DFT results

At the PBEsol on r2SCAN+rVV10 geometries level, a freestanding (001)-oriented Hf0.5Zr0.5O2 thin film 6 cation layers thick, cut from the ferroelectric orthorhombic Pca2_1 phase (polar axis c, Hf and Zr in alternate planes, with 1 × (F⁻ added on the positive face and H⁺ added on the negative face) per 26 Å² cell) (remark: not checked against measurements; rough, as the bare film leaves this phase) shows a reaction energy relative to the bare film per pair of charges added to the surfaces, with uptake of HF (negative if favorable) of -0.944 eV.

According to HSE06 on r2SCAN+rVV10 geometries, a free-standing (001) film of 2 cation layers cut from monoclinic (P21/c) ZrO2 (with 2 H2O taken up on each face per 27 Å² cell) (remark: the same calculation in r2SCAN+rVV10 missed its lab check; the bare film is only metastable) has an E_ads per H2O on the clean slab (negative if exothermic) of -1.402 eV.

At the LDA on r2SCAN+rVV10 geometries level, a free-standing (010) film of 2 cation layers cut from polar orthorhombic (Pca21) HfO2 (polar axis c, with 2 × (O replaced by 2 F) on each face per 26 Å² cell) (remark: not checked against measurements; the bare film is only metastable; it may have no barrier to the lower form; only metastable) shows a reaction energy ΔEr of the pristine film with HF, releasing H2O, per O replaced by 2 F (negative if favourable) of -2.409 eV.